DFT results

An indium-site vacancy in bixbyite In2O3 (In site type: 6 × O at mean 2.19 Å, spin polarization 0 μB at q = -1 and 1 μB at q = -2, metastable minimum used for q = -1) was studied in HSE06 hybrid DFT (remark: one charge is never the lowest (negative U); a lower electronic state was found; such energies were too low in their lab check), where its vertical emission energy if radiative (electron capture at charge -1) equals 1.93 eV. Within PBE0-D3(BJ)/SMD//B3LYP-D4, HCl attack on a Si(OH)3-OSiH3 cluster representing SiO2 with Si–O bond rupture in aqueous medium (3 more waters included explicitly, 1 mol dm⁻³ etchant with its components already associated, proceeds associatively) (remark: this method missed its lab check; the change with temperature is unreliable) is found to have a log10 of the Eyring rate per bond in s⁻¹ (80 °C, 1 mol/L of preassociated etchant) of -2.4.